First-principles data

Nitrogen replacing oxygen (N$_\text{O}$) in fluorite thorium dioxide (1 in 16) was studied in r2SCAN, where its net spin magnetisation per cell equals 1 μ_B and its highest spin magnetic moment among all atomic sites equals 0.605 μ_B.
monoclinic ordered GeS$_{0.2}$Te$_{0.8}$ (space group No. 8) was studied in LDA, where its a-axis length equals 7.204 Å, its unit-cell edge length b equals 4.058 Å, its unit-cell parameter c equals 16.57 Å, its ρ equals 6.263 g/cm3, its average nearest-neighbor distance equals 2.703 Å and its lattice parameter β (conventional cell) equals 97.50 °.
SnPbSi4C5Ge (space group Cm) was studied in r2SCAN, where its density of electronic states g(E) within roughly 0.4 eV on either side of the Fermi level equals 0.049 states/eV per atom and its mixing enthalpy with respect to Cm Sn$_{2}$Si$_{4}$C$_{5}$Ge and Cm Pb$_{2}$Si$_{4}$C$_{5}$Ge equals 6.012 meV/atom.
Within PBE, zinc replacing calcium (Zn$_\text{Ca}$) (site 1 of 2) in monoclinic MoWCa$_{2}$O$_{8}$ (space group No. 5) (1 in 4) is found to have a substitution energy of 5.43 eV.
Within PBEsol, a neutral Se vacancy (next to 3 W) in a sheet of NbW2S3Se3 (27-atom cell, from the pure elements) is found to have an E$_{form}$ of 2.70 eV.
Within BLYP, an α-zirconium(11$\bar{2}$0) slab (space group No. 194) (6.4 Å film) (remark: doubtful: it includes the strain energy of another functional's geometry) is found to have a surface energy σ of 1.23 J/m^2. As measured, Zr (α (hcp), P63/mmc) has a mean surface energy of 1.9 J/m².
rock-salt scandium monosulfide was studied in PBEsol, where its density of electronic states g(E) within roughly 0.2 eV on either side of the Fermi level equals 0.504 states/eV per atom and its mean Fermi speed equals 7.539 10⁵ m/s.
Within HSEsol, the neutral molybdenum vacancy (V$_\text{Mo}$) (next to 3 S and 3 Te) in trigonal ordered MoS$_{1.5}$Te$_{0.5}$ (space group No. 156) (24-atom cell) (remark: doubtful) is found to have a net spin magnetisation per cell of 0.000 μ_B.
Within PBEsol, germanium replacing gallium (Ge$_\text{Ga}$) (site 4 of 5) in tetragonal ordered GaP$_{0.5}$Sb$_{0.5}$ (space group No. 115) (6.25% Ge) is found to have an a-axis length of 4.115 Å, a unit-cell parameter c of 22.80 Å, a doped-site bond distance d$_{avg}$, averaged over the 4 nearest neighbours of 2.408 Å and a volume change per atom of 0.262 %.
a cubic strontium fluoride(111) slab (10.0 Å film) was studied in WC, where its E$_{vac}$ − E$_{CBM}$ equals 0.57 eV.
monoclinic NiCo$_{2}$Ti$_{3}$SiGe$_{2}$ (space group No. 6) was studied in SevenNet-0 (machine-learned potential), where its volume per atom equals 13.6 A^3/atom.
Within optB86b-vdW, the barium calcium tungsten oxide BaCaW2O8 (space group I-4) (remark: doubtful: it includes the strain energy of another functional's geometry) is found to have a mixing enthalpy with respect to I41/a CaWO$_{4}$ and I41/a BaWO$_{4}$ of 34.06 meV/atom.
monoclinic Ga$_{2}$Al$_{7}$P$_{3}$As$_{6}$ (space group No. 8) was studied in r2SCAN (remark: doubtful: it includes the strain energy of another functional's geometry), where its mixing enthalpy with respect to P3m1 Ga$_{3}$PAs$_{2}$ and P3m1 Al$_{3}$PAs$_{2}$ equals 4.393 meV/atom.
Within PET-OMat-S+D3(BJ) (machine-learned potential), monoclinic Sn$_{2}$HfSSe$_{5}$ (space group No. 8) is found to have a bulk modulus B of 36 GPa.
The (11-20) surface of MgCdZn2O4 (space group P3m1) (5.0 Å film) was studied in MACE-MPA-0 (machine-learned potential), where its surface energy σ equals 0.89 J/m^2.
a tetragonal PdCo$_{2}$(110) slab (space group No. 139) (7.5 Å film) was studied in MACE-MPA-0 (machine-learned potential), where its surface energy σ equals 1.85 J/m^2.
Within PBE0, the neutral tellurium vacancy (V$_\text{Te}$) (site 6 of 6) in monoclinic MoWSeTe$_{3}$ (space group No. 8) (24-atom cell) (remark: doubtful) is found to have a net spin magnetisation per cell of 0.500 μ_B and a highest spin magnetic moment among all atomic sites of 0.383 μ_B.
Within r2SCAN, O substituting for N in In2NAs (space group R3m) (under -2% of biaxial strain in the (0001) plane (on the ordered crystal's own axes), 1 in 7) is found to have a density of electronic states g(E) within roughly 0.4 eV on either side of the Fermi level of 0.181 states/eV per atom.
Within PBEsol, a trigonal TiRbCsF$_{6}$(11$\bar{2}$0) slab (space group No. 156) (12.1 Å film) is found to have a surface energy σ of 0.25 J/m^2.
tetragonal Al$_{2}$CuRh (space group No. 123) was studied in PBE, where its elastic tensor component C$_{33}$ equals 181.9 GPa, its elastic tensor component C$_{44}$ equals 97.85 GPa and its polycrystalline Poisson's ratio ν (Hill average) equals 0.315.
The (001) surface of LiCd (space group Fd-3m) (11.3 Å film) was studied in PBE+D3(BJ), where its density of electronic states g(E) within roughly 0.2 eV on either side of the Fermi level equals 0.323 states/eV per atom.
Within PBE, GaAl5As5P (space group Pmm2) is found to have a ρ of 3.655 g/cm3, an average nearest-neighbor distance of 2.450 Å, an a-axis length of 4.031 Å, a unit-cell edge length b of 12.09 Å, a unit-cell parameter c of 5.687 Å and a mean nearest-neighbour (NN) distance of arsenic for a coordination number of 4 of 2.478 Å.
a rhombohedral NbTiC$_{2}$(11$\bar{2}$0) slab (space group No. 166) (4.6 Å film) was studied in r2SCAN, where its calculated E$_{g}$ equals 0.00 eV.
hexagonal Ge2Sb2Te5 (space group P-3m1) was studied in rVV10, where its a-axis length equals 4.351 Å and its unit-cell parameter c equals 17.36 Å. In the lab, it shows a = 4.22, c = 17.17 Å (HCP).
rhombohedral Sn$_{2}$ZnMgO$_{6}$ (space group No. 146) was studied in RPBE, where its m$_{h}$* (harmonic average over directions) equals 2.394 m_e.
Within PBEsol, C15 Pt$_{2}$Sr is found to have a density of electronic states g(E) within roughly 0.4 eV on either side of the Fermi level of 0.562 states/eV per atom.
The (110) surface of AlN (space group Fm-3m) (4.3 Å film) was studied in PBE+D3(BJ) (remark: doubtful: it includes the strain energy of another functional's geometry), where its surface energy σ equals 4.05 J/m^2.
tetragonal GeSc$_{2}$Te$_{4}$ (space group No. 119) was studied in PBEsol, where its volume per atom equals 28.6 A^3/atom.
Within PBEsol, rhombohedral FeBi$_{2}$LaO$_{6}$ (space group No. 146) is found to have an a-axis length of 5.910 Å and a unit-cell parameter c of 14.57 Å.
Within revPBE, a neutral sodium-on-sulfur antisite (Na$_\text{S}$) (site 1 of 2) in orthorhombic Na$_{5}$KS$_{6}$ (space group No. 38) (36-atom cell, from the pure elements) (remark: doubtful: it includes the strain energy of another functional's geometry) is found to have an E$_{form}$ of 0.19 eV.
Within r²SCAN+SOC, sulfur replacing carbon (S$_\text{C}$) in trigonal WNb$_{4}$CN$_{4}$ (space group No. 156) (1 in 4) (remark: doubtful: it includes the strain energy of another functional's geometry) is found to have a substitution energy of -0.14 eV.
Within PBEsol, orthorhombic In$_{3}$AsSb$_{2}$ (space group No. 44) is found to have an a-axis length of 4.500 Å, a unit-cell edge length b of 13.49 Å, a unit-cell parameter c of 6.343 Å, a ρ of 5.717 g/cm3, an average nearest-neighbor distance of 2.695 Å and a smallest interatomic separation of 2.634 Å.